Computed values

compound	space group	system	functional	remark	result	observed
SnRhSc2	P4/mmm	-	optPBE-vdW	-	DOS near E_F (about ±0.2 eV) 0.585 states/eV per atom; Fermi-surface average of v_F 4.002 10⁵ m/s	-
Al8P4As3Sb	P3m1	-2.25% uniaxial strain along [11-20]	r²SCANh	-	computed band gap 0.79 eV	-
InPbN	P4/nmm	-	PBEsol	-	DOS near E_F (about ±0.2 eV) 0.351 states/eV per atom	-
Ga4In3PAs6	Cm	-	PET-OMat-S (machine-learned potential)	without LO-TO splitting	ω_max(Γ) 321 cm⁻¹	-
Al3Pd4	Immm	-	HSE06	-	computed band gap 0.00 eV	-
Al2MgO4 spinel	Fd-3m	-	r2SCAN	-	a-axis length 8.078 Å; D_calc 3.585 g/cm3; average nearest-neighbor distance 1.919 Å; shortest O–neighbor distance in the first coordination shell 1.916 Å; longest O–neighbour distance in the first coordination sphere 1.939 Å	a = 8.08 Å, density = 3.59 g/cm³ (cubic, theoretical density)
ZnTi3	Pm-3n	-	HSE06	-	cell volume per atom 16.1 Å³ per atom	-
Hf3S4Te2	C2/m	+2% biaxial strain in the (100) plane, other dimensions held	HSE06+D3(BJ)	-	DOS near E_F (about ±0.2 eV) 0.031 states/eV per atom; strain energy E_s 5.826 meV/atom; half-trace of the in-plane stress tensor (compression negative) 1.824 GPa	-
PdSi2P3	Imm2	constrained to the NiSi2P3 lattice	PBEsol	-	DOS near E_F (about ±0.2 eV) 0.135 states/eV per atom; unscreened plasma energy averaged over polarisation directions 2.299 eV; bulk resistivity × MFP, directional mean 50.86 10⁻¹⁶ Ω m²	-
NbPd4	I4/m	-	r2SCAN	-	ΔH_f -0.37 eV/atom	-
Ru2IrNb3	P4/mmm	-	PET-OMat-S (machine-learned potential)	-	Voigt–Reuss–Hill shear modulus 62.07 GPa; Young's modulus E in the Hill approximation 170.7 GPa; elastic tensor component C11 320.5 GPa; elastic tensor component C12 156.2 GPa; elastic tensor component C13 188.1 GPa; elastic tensor component C33 351.0 GPa	-
Cu2ZrSc	P4mm	-	r2SCAN	without LO-TO splitting	ω_max(Γ) 229 cm⁻¹	-
Sr2TiSnO6	I4/m	-	PBEsol+U+D3(BJ)-ATM	-	cell volume per atom 12.3 Å³ per atom	-
Lu2Ac2Te5S	Cm	-1.6% equibiaxial strain in (010)	PBEsol	-	cell volume per atom 30.8 Å³ per atom	-
FeSc2Mg3	P4/mmm	-	LAK	-	computed band gap 0.00 eV	-
IrTa3	Pm-3n	-	MACE-MPA-0 (machine-learned potential)	-	Voigt–Reuss–Hill shear modulus 96.97 GPa; Young's modulus E in the Hill approximation 264.8 GPa; elastic tensor component C11 490.0 GPa; elastic tensor component C12 247.2 GPa; elastic tensor component C44 83.41 GPa; Voigt-Reuss-Hill Poisson ratio ν_VRH 0.365	-